Calculated properties

We ran DLPNO-CCSD(T)/CBS//B3LYP-D4 plus ωB97M-V/SMD solvation on Si-Si scission by HF(aq) (Si model cluster: SiH(SiH3)2-SiH3) (2 further explicit waters, etchant at 1 mol/L, direct path with no adduct) (remark: this method missed its lab check) and found that its Gibbs free energy of the reactant complex relative to the separated reactants at 25 °C is 34.7 kJ mol⁻¹, its Gibbs free energy of the transition state (Si–F formation, Si–Si cleavage and 3 H transfers) relative to the separated reactants at 25 °C is 154.6 kJ mol⁻¹ and its G_rel of the product complex (25 °C, reference: infinitely separated reactants) is -28.9 kJ mol⁻¹.

We ran r2SCAN-D4/SMD//B3LYP-D4 on the aqueous cleavage of the Si-N bond of Si(NH2)F2-NHSiH3 (a cluster model of silicon nitride) by HF with H3PO4 (3 further explicit waters, etchant at 1 mol/L, its parts already together, associative path) (remark: this method missed its lab check) and found that its Gibbs free energy of the reactant complex relative to the separated reactants at 25 °C is 25.3 kJ mol⁻¹, its ΔG for forming the first intermediate, an adduct, from the separate reactants at 25 °C is -45.9 kJ mol⁻¹, its ΔG(TS2) vs. separated reactants (Si–F formation, 2 H transfers, 25 °C) is -5.8 kJ mol⁻¹, its ΔG(separated reactants → adduct Int2) at 25 °C is -42.3 kJ mol⁻¹, its ΔG(separated reactants → TS3) at 25 °C with 2 H transfers in TS3 is -43.7 kJ mol⁻¹ and its Gibbs free energy of the third intermediate (adduct) relative to the separated reactants at 25 °C is -104.1 kJ mol⁻¹.

When the aqueous cleavage of the Si-P bond of SiF3-PH2 (a cluster model of phosphorus-doped silicon) by OH⁻ (3 further explicit waters, etchant at 1 mol/L, associative path) is calculated with ωB97M-V/SMD//B3LYP-D4 (remark: this method missed its lab check), the Gibbs free energy of the reactant complex relative to the separated reactants at 25 °C is 30.7 kJ mol⁻¹, the ΔG for forming the first intermediate, an adduct, from the separate reactants at 25 °C is -72.3 kJ mol⁻¹, the Gibbs free energy of TS2 (Si–P bond cleavage) relative to the separated reactants at 25 °C is -16.1 kJ mol⁻¹, the ΔG of the second intermediate vs. separated reactants (bond broken, new group bound to the center, 25 °C) is -31.2 kJ mol⁻¹ and the G_rel of the product complex (25 °C, reference: infinitely separated reactants) is -159.5 kJ mol⁻¹.

We ran ωB97M-V/SMD//B3LYP-D4 on the aqueous cleavage of the Si-N bond of Si(CH3)2(NH2)-NHSiH3 (a cluster model of SiCN) by H2PO4⁻ (3 further explicit waters, etchant at 1 mol/L, associative path) (remark: this method missed its lab check) and found that its Gibbs free energy of the reactant complex relative to the separated reactants at 25 °C is 7.4 kJ mol⁻¹, its Gibbs free energy change at 25 °C from the separated reactants to transition state 1 (Si-O bond-forming step) is 40.3 kJ mol⁻¹, its ΔG for forming the first intermediate, an adduct, from the separate reactants at 25 °C is -3.4 kJ mol⁻¹, its Gibbs free energy of the second transition state (H transfer) relative to the separated reactants at 25 °C is 20.1 kJ mol⁻¹, its ΔG(separated reactants → adduct Int2) at 25 °C is -5.8 kJ mol⁻¹ and its G(TS3, Si-N breaking) − ΣG(isolated reactants) at 25 °C is 2.6 kJ mol⁻¹.

We ran r2SCAN-D4/SMD//B3LYP-D4 on the aqueous cleavage of the Ti-O bond of Ti(OH)3-OTi(OH)3 (a cluster model of TiO2) by water (no further explicit waters, etchant at 1 mol/L, hydrolysis) (remark: this method missed its lab check; includes the metal's uptake of water; the metal may hold too few waters; forms with a further bridge, which can be much lower, were left out) and found that its Gibbs free energy of the reactant complex relative to the separated reactants at 25 °C is -0.9 kJ mol⁻¹, its transition-state Gibbs energy with respect to the separated reactants (Ti–O scission, 25 °C) is 42.6 kJ mol⁻¹ and its G_rel of the product complex (25 °C, reference: infinitely separated reactants) is 29.5 kJ mol⁻¹.

When the aqueous cleavage of the Si-H bond of Si(OH)-H on an edge of a ten-atom cage cut from silicon and capped with H, as on a (100) face (a cluster model of silicon) by HF2⁻ with NH4⁺ (3 further explicit waters, etchant at 1 mol/L, its parts already together, direct path with no adduct) is calculated with ωB97M-V/C-PCM//B3LYP-D4 (remark: this method missed its lab check), the Gibbs free energy of the reactant complex relative to the separated reactants at 25 °C is 25.7 kJ mol⁻¹, the Gibbs energy of activation Δ‡G from separated reactants (silicon–fluorine bond formation, silicon–hydrogen bond cleavage and 2 hydrogen transfers, T = 25 °C) is 105.7 kJ mol⁻¹ and the G_rel of the product complex (25 °C, reference: infinitely separated reactants) is -60.1 kJ mol⁻¹.

When the aqueous cleavage of the Si-Ge bond of Si(OH)-Ge at a corner of a ten-atom cage cut from silicon and capped with H, as on a (111) face, with Si elsewhere (a cluster model of SiGe) by OH⁻ (3 further explicit waters, etchant at 1 mol/L, direct path with no adduct) is calculated with ωB97M-V/SMD//B3LYP-D4 (remark: this method missed its lab check), the Gibbs free energy of the reactant complex relative to the separated reactants at 25 °C is -18.1 kJ mol⁻¹, the ΔG_TS1 vs. isolated reactants (Si-O forms, Si-Ge breaks, H transfer, 25 °C) is 41.4 kJ mol⁻¹, the relative Gibbs energy ΔG of the intermediate (bond cleaved, incoming group bound to the central atom, 25 °C, separated reactants as zero) is -21.5 kJ mol⁻¹, the Gibbs free energy of the second transition state (H transfer) relative to the separated reactants at 25 °C is 4.0 kJ mol⁻¹ and the G_rel of the product complex (25 °C, reference: infinitely separated reactants) is -67.8 kJ mol⁻¹.

When the aqueous oxidation of the Si-Si bond of SiF2-Si on an edge of a ten-atom cage cut from silicon and capped with H, as on a (100) face (a cluster model of silicon) by H2O2 with F⁻ (3 further explicit waters, etchant at 1 mol/L, its parts already together, multistep oxidation) is calculated with r2SCAN-D4/SMD//B3LYP-D4 (remark: this method missed its lab check), the Gibbs free energy of the reactant complex relative to the separated reactants at 25 °C is 8.7 kJ mol⁻¹, the Gibbs free energy change at 25 °C from the separated reactants to transition state 1 (Si-F bond-forming step) is 13.0 kJ mol⁻¹, the Gibbs free energy of the intermediate (adduct) relative to the separated reactants at 25 °C is -8.2 kJ mol⁻¹, the Gibbs energy of the second transition state relative to the separated reactants (2 Si-O bonds form, Si-Si breaks, O-O breaks and 3 H transfers, 25 °C) is 4.1 kJ/mol and the G_rel of the product complex (25 °C, reference: infinitely separated reactants) is -524.8 kJ mol⁻¹.

We ran DLPNO-CCSD(T)/CBS//B3LYP-D4 plus ωB97M-V/SMD solvation on the aqueous cleavage of the Al-N bond of Al(OH)2(H2O)-NH2 (a cluster model of AlN) by HCl (3 further explicit waters, etchant at 1 mol/L, its parts already together, a path on which the metal first binds the new group) (remark: this method missed its lab check; includes the metal's uptake of water; the metal may hold too few waters) and found that its Gibbs free energy of the reactant complex relative to the separated reactants at 25 °C is -25.8 kJ mol⁻¹, its free energy of TS1 (Al–Cl formation with H transfer) relative to the isolated reactants at 25 °C is 6.1 kJ mol⁻¹, its Gibbs free energy of the intermediate (bond intact, new non-water ligand on the metal) relative to the separated reactants at 25 °C is -19.2 kJ mol⁻¹, its Gibbs free energy of TS2 (Al–N bond cleavage) relative to the separated reactants at 25 °C is 18.2 kJ mol⁻¹ and its G_rel of the product complex (25 °C, reference: infinitely separated reactants) is -34.9 kJ mol⁻¹.

When the oxidation of the germanium model compound GeH2(GeH3)–GeH3 at its Ge–Ge bond by the HO2⁻ anion in water (no further explicit waters, etchant at 1 mol/L, one-step oxidation) is calculated with PBE0-D3(BJ)/SMD//B3LYP-D4 (remark: this method missed its lab check; with so few waters the separated reactants lie too high, so the etchant seems too reactive), the Gibbs free energy of the reactant complex relative to the separated reactants at 25 °C is 25.1 kJ mol⁻¹, the ΔG‡ relative to separated reactants for 2 Ge-O bonds forming, Ge-Ge bond breaking and O-O bond breaking, 25 °C is 73.4 kJ mol⁻¹ and the G_rel of the product complex (25 °C, reference: infinitely separated reactants) is -315.9 kJ mol⁻¹.

We ran PBE0-D3(BJ)/SMD//B3LYP-D4 on the aqueous cleavage of the Si-F bond of Si(OH)3-F by acid hydrolysis with H3O⁺ (no further explicit waters, etchant at 1 mol/L, associative path) (remark: this method missed its lab check; with so few waters the separated reactants lie too high, so the etchant seems too reactive) and found that its Gibbs free energy of the reactant complex relative to the separated reactants at 25 °C is -0.9 kJ mol⁻¹, its free energy of TS1 (Si–O formation with H transfer) relative to the isolated reactants at 25 °C is 53.2 kJ mol⁻¹, its Gibbs free energy of the intermediate (adduct) relative to the separated reactants at 25 °C is 29.5 kJ mol⁻¹, its G(TS2) − G(separated reactants) for Si–F bond breaking with H transfer at 25 °C is 136.2 kJ mol⁻¹ and its G_rel of the product complex (25 °C, reference: infinitely separated reactants) is 79.1 kJ mol⁻¹.

We ran ωB97M-V/SMD//B3LYP-D4 on the cleavage of the Al–O bond of the aluminum silicate cluster model Al(OH)2(H2O)-OSi(OH)3 by HF2⁻ in water (3 further explicit waters, etchant at 1 mol/L, a path on which the metal first binds the new group) (remark: this method missed its lab check; includes the metal's uptake of water; the metal may hold too few waters; forms with a further bridge, which can be much lower, were left out) and found that its Gibbs free energy of the reactant complex relative to the separated reactants at 25 °C is -23.0 kJ mol⁻¹.

When Ge(OH)3-GeH3 as a germanium cluster model, Ge-Ge bond oxidized by CH3CO3H(aq) with HF(aq) (3 further explicit waters, etchant at 1 mol/L, its parts already together, multistep oxidation) is calculated with ωB97M-V/C-PCM//B3LYP-D4 (remark: this method missed its lab check), the Gibbs free energy of the reactant complex relative to the separated reactants at 25 °C is 13.4 kJ mol⁻¹, the Gibbs free energy change at 25 °C from the separated reactants to transition state 1 (Ge-F bond-forming step) is 56.5 kJ mol⁻¹, the ΔG for forming the first intermediate, an adduct, from the separate reactants at 25 °C is 4.7 kJ mol⁻¹, the Gibbs energy ΔG at 25 °C of transition state 2 (3 hydrogen transfers) referenced to infinitely separated reactants is 73.4 kJ mol⁻¹, the ΔG(separated reactants → adduct Int2) at 25 °C is 66.0 kJ mol⁻¹ and the Gibbs free energy of TS3 (Ge-O bond formation) relative to the separated reactants at 25 °C is 75.2 kJ mol⁻¹.

We ran LC-ωPBE-D3(BJ)/SMD//B3LYP-D4 on the breaking of the Zr-O bond in a cluster model of ZrO2, Zr(OH)3-OZr(OH)3, on reaction with HF2⁻ in the aqueous phase (2 further explicit waters, etchant at 1 mol/L, a path on which the metal first binds the new group) (remark: this method missed its lab check; includes the metal's uptake of water; the metal may hold too few waters; forms with a further bridge, which can be much lower, were left out) and found that its Gibbs free energy of the reactant complex relative to the separated reactants at 25 °C is -26.0 kJ mol⁻¹, its Gibbs free energy change at 25 °C from the separated reactants to transition state 1 (Zr-F bond-forming step) is -15.0 kJ mol⁻¹, its Gibbs free energy at 25 °C of intermediate Int1 (after the metal binds a new ligand other than water, before bond cleavage) referenced to the infinitely separated reactants is -76.8 kJ mol⁻¹, its Gibbs energy of the Zr–F bond-forming transition state (TS2) at 25 °C measured from the reactants at infinite separation is -65.1 kJ mol⁻¹, its Gibbs free energy of the second intermediate (bond intact, new non-water ligand on the metal) relative to the separated reactants at 25 °C is -130.6 kJ mol⁻¹ and its G(TS3, H transfer) − G(isolated reactants) at 25 °C is -76.8 kJ mol⁻¹.

When the breaking of the Ge-O bond in a cluster model of GeO2, Ge(OH)3-OGe(OH)3, on reaction with OH⁻ in the aqueous phase (no further explicit waters, etchant at 1 mol/L, associative path) is calculated with PBE0-D3(BJ)/SMD//B3LYP-D4 (remark: this method missed its lab check; with so few waters the separated reactants lie too high, so the etchant seems too reactive), the Gibbs free energy of the reactant complex relative to the separated reactants at 25 °C is -68.0 kJ mol⁻¹, the free energy of TS1 (Ge–O formation with H transfer) relative to the isolated reactants at 25 °C is -48.2 kJ mol⁻¹, the Gibbs free energy of the intermediate (adduct) relative to the separated reactants at 25 °C is -79.8 kJ mol⁻¹, the Gibbs free energy of TS2 (Ge–O bond cleavage) relative to the separated reactants at 25 °C is -50.1 kJ mol⁻¹ and the G_rel of the product complex (25 °C, reference: infinitely separated reactants) is -62.7 kJ mol⁻¹.

We ran r2SCAN-D4/SMD//B3LYP-D4 on aqueous-phase B–O hydrolysis of the borosilicate glass model B(OH)2–OSi(OH)3 with H3O⁺ as the acid (2 further explicit waters, etchant at 1 mol/L, associative path) (remark: this method missed its lab check; probably too high, as the hydronium must stay beside the bond) and found that its Gibbs free energy of the reactant complex relative to the separated reactants at 25 °C is 18.2 kJ mol⁻¹, its Gibbs free energy change at 25 °C from the separated reactants to transition state 1 (B-O bond-forming step) is 52.0 kJ mol⁻¹, its ΔG for forming the first intermediate, an adduct, from the separate reactants at 25 °C is 42.5 kJ mol⁻¹, its ΔG(separated reactants → adduct Int2) at 25 °C is 60.2 kJ mol⁻¹, its ΔG(TS3, B–O cleavage + H transfer) vs. separated reactants at 25 °C is 59.7 kJ mol⁻¹ and its G_rel of the product complex (25 °C, reference: infinitely separated reactants) is 28.6 kJ mol⁻¹.

We ran PBE0-D3(BJ)/SMD//B3LYP-D4 on the breaking of the Si-O bond in a cluster model of SiO2, Si(OH)2F-OSi(OH)3, on reaction with HF2⁻ in the aqueous phase (1 further explicit water, etchant at 1 mol/L, associative path) (remark: this method missed its lab check; with so few waters the separated reactants lie too high, so the etchant seems too reactive) and found that its Gibbs free energy of the reactant complex relative to the separated reactants at 25 °C is -14.1 kJ mol⁻¹, its Gibbs free energy change at 25 °C from the separated reactants to transition state 1 (Si-F bond-forming step) is 17.7 kJ mol⁻¹, its Gibbs free energy of the intermediate (adduct) relative to the separated reactants at 25 °C is 2.6 kJ mol⁻¹, its G(TS2) − G(separated reactants) for Si–O bond breaking with H transfer at 25 °C is 31.7 kJ mol⁻¹ and its G_rel of the product complex (25 °C, reference: infinitely separated reactants) is -16.2 kJ mol⁻¹.

When the oxidation of the Ge–Si bond in the SiGe cluster model Ge(SiH3)2(OH)-SiH3 by ClO⁻ in water (3 further explicit waters, etchant at 1 mol/L, multistep oxidation) is calculated with r2SCAN-D4/SMD//B3LYP-D4 (remark: this method missed its lab check), the Gibbs free energy of the reactant complex relative to the separated reactants at 25 °C is 15.2 kJ mol⁻¹, the Gibbs free energy change at 25 °C from the separated reactants to transition state 1 (Si-O bond-forming step) is 33.9 kJ mol⁻¹, the free energy of the intermediate before bond cleavage with respect to the isolated reactants at 25 °C is 17.2 kJ mol⁻¹, the Gibbs energy of the second transition state relative to the separated reactants (Ge-O forms, Ge-Si breaks and O-Cl breaks, 25 °C) is 12.1 kJ/mol and the G_rel of the product complex (25 °C, reference: infinitely separated reactants) is -395.4 kJ mol⁻¹.

When the Si-H bond of Si(OSiH3)2(SiH3)-H, a model cluster for native silicon oxide, oxidized by aqueous H2O2 with added NH3 (3 further explicit waters, etchant at 1 mol/L, its parts already together, multistep oxidation) is calculated with LC-ωPBE-D3(BJ)/SMD//B3LYP-D4 (remark: this method missed its lab check), the Gibbs free energy of the reactant complex relative to the separated reactants at 25 °C is 32.6 kJ mol⁻¹, the free energy of TS1 (Si–O formation with H transfer) relative to the isolated reactants at 25 °C is 41.6 kJ mol⁻¹, the Gibbs free energy of the intermediate (adduct) relative to the separated reactants at 25 °C is 28.6 kJ mol⁻¹, the free energy of the second transition state (H–O bond forming, Si–H and O–O bonds breaking, hydrogen transfer) with respect to the isolated reactants at 25 °C is 102.0 kJ mol⁻¹ and the G_rel of the product complex (25 °C, reference: infinitely separated reactants) is -436.6 kJ mol⁻¹.

When the breaking of the Si-N bond in a cluster model of SiCN, Si(CH2SiH3)(OH)2-NHSiH3, on reaction with H2F3⁻ in the aqueous phase (3 further explicit waters, etchant at 1 mol/L, associative path) is calculated with LC-ωPBE-D3(BJ)/SMD//B3LYP-D4 (remark: this method missed its lab check), the Gibbs free energy of the reactant complex relative to the separated reactants at 25 °C is 33.1 kJ mol⁻¹, the Gibbs free energy change at 25 °C from the separated reactants to transition state 1 (Si-F bond-forming step) is 61.2 kJ mol⁻¹, the Gibbs free energy of the intermediate (adduct) relative to the separated reactants at 25 °C is 5.3 kJ mol⁻¹ and the G_rel of the product complex (25 °C, reference: infinitely separated reactants) is -29.9 kJ mol⁻¹.

When the aqueous cleavage of the W-O bond of WO2(OH)-OWO2OH (a cluster model of WO3) by H2PO4⁻ (3 further explicit waters, etchant at 1 mol/L, a path on which the metal first binds the new group) is calculated with r2SCAN-D4/SMD//B3LYP-D4 (remark: this method missed its lab check; includes the metal's uptake of water; the metal may hold too few waters; forms with a further bridge, which can be much lower, were left out), the Gibbs free energy of the reactant complex relative to the separated reactants at 25 °C is -67.4 kJ mol⁻¹, the Gibbs free energy change at 25 °C from the separated reactants to transition state 1 (W-O bond-forming step) is -55.8 kJ mol⁻¹, the Gibbs free energy at 25 °C of intermediate Int1 (after the metal binds a new ligand other than water, before bond cleavage) referenced to the infinitely separated reactants is -81.5 kJ mol⁻¹, the Gibbs energy of the W–O bond-forming transition state (TS2) at 25 °C measured from the reactants at infinite separation is -59.8 kJ mol⁻¹, the Gibbs free energy of the second intermediate (bond intact, new non-water ligand on the metal) relative to the separated reactants at 25 °C is -76.2 kJ mol⁻¹ and the G(TS3, W-O breaking) − ΣG(isolated reactants) at 25 °C is -36.7 kJ mol⁻¹.

When the aqueous oxidation of the Si-Si bond of SiH2(OH)-SiH3 (a cluster model of silicon) by H2O2 with NH3 (3 further explicit waters, etchant at 1 mol/L, its parts already together, multistep oxidation) is calculated with r2SCAN-D4/SMD//B3LYP-D4 (remark: this method missed its lab check), the Gibbs free energy of the reactant complex relative to the separated reactants at 25 °C is 6.1 kJ mol⁻¹, the free energy of TS1 (Si–O formation with H transfer) relative to the isolated reactants at 25 °C is 29.0 kJ mol⁻¹, the Gibbs free energy of the intermediate (adduct) relative to the separated reactants at 25 °C is 27.5 kJ mol⁻¹, the relative Gibbs energy of TS2 at 25 °C (forming Si-O, breaking Si-Si and O-O, transferring H, separated reactants = 0) is 18.3 kJ mol⁻¹ and the G_rel of the product complex (25 °C, reference: infinitely separated reactants) is -515.5 kJ mol⁻¹.

When the reaction of the F⁻ anion with the silicon nitride model compound SiF3-N(SiH3)2 to break the Si–N bond under aqueous conditions (no further explicit waters, etchant at 1 mol/L, associative path) is calculated with PBE0-D3(BJ)/SMD//B3LYP-D4 (remark: this method missed its lab check; with so few waters the separated reactants lie too high, so the etchant seems too reactive), the Gibbs free energy of the reactant complex relative to the separated reactants at 25 °C is 19.6 kJ mol⁻¹, the Gibbs free energy change at 25 °C from the separated reactants to transition state 1 (Si-F bond-forming step) is 25.3 kJ mol⁻¹, the Gibbs free energy of the intermediate (adduct) relative to the separated reactants at 25 °C is -111.2 kJ mol⁻¹ and the G_rel of the product complex (25 °C, reference: infinitely separated reactants) is 50.6 kJ mol⁻¹.

When the aqueous cleavage of the Si-O bond of Si(OH)3-OH by water (4 further explicit waters, in pure water, associative path) is calculated with ωB97M-V/SMD//B3LYP-D4 (remark: this method missed its lab check), the Gibbs free energy of the reactant complex relative to the separated reactants at 25 °C is 12.8 kJ mol⁻¹, the ΔG for forming the first intermediate, an adduct, from the separate reactants at 25 °C is 87.9 kJ mol⁻¹, the ΔG(separated reactants → adduct Int2) at 25 °C is 57.6 kJ mol⁻¹, the G(TS3, Si-O breaking) − ΣG(isolated reactants) at 25 °C is 59.1 kJ mol⁻¹ and the G_rel of the product complex (25 °C, reference: infinitely separated reactants) is 11.8 kJ mol⁻¹.